Calculated properties

TiV2C2(103) [Immm, #71] / r²SCAN / workfunction 4.16 eV
LiLa2RuO6 [P21/c], element: Ru / r2SCAN+rVV10 / site-to-site spread (max − min) in ⁹⁹Ru Mössbauer isomer shift 0.00 mm/s / ⁹⁹Ru Mössbauer quadrupole coupling 0.05 mm/s
NiGeO2 [P21, #4] / a test of r2SCAN+U's magnetic order (no splitting calculated) (remark: not an altermagnet) / average altermagnetic splitting ⟨ΔE⟩ from HSE06 0.000 eV
YRh3B2 [P6/mmm] / r²SCAN / B_0 225 GPa
BaSc2F8(403) [C2, #5] / r²SCAN / surface energy γ 0.55 J/m^2
Zn4O3S [Pmn21] / r2SCAN, harmonic / lowest zone-center optical phonon frequency from r2SCAN (imaginary modes shown as negative) 80 cm-1 / highest optical phonon frequency at the Gamma point calculated with r2SCAN without LO/TO splitting 526 cm-1 / softest cell-doubling zone-boundary phonon in r2SCAN (imaginary frequencies given as negative) 53 cm-1 / largest-magnitude imaginary frequency in the r2SCAN phonon spectrum (shown as negative, 0 if none) 0 cm-1 / highest lattice vibrational frequency from the r2SCAN meta-GGA 546 cm-1 / mode-averaged phonon frequency ω_avg from the r2SCAN meta-GGA 286 cm-1
Al3C [R-3m, #166] / r²SCAN / cell volume per atom 13.3 Å³ per atom
Ra8Y4CuW3O24 [I4/mmm, #139] / r2SCAN+U+rVV10 / cell volume per atom 15.3 Å³ per atom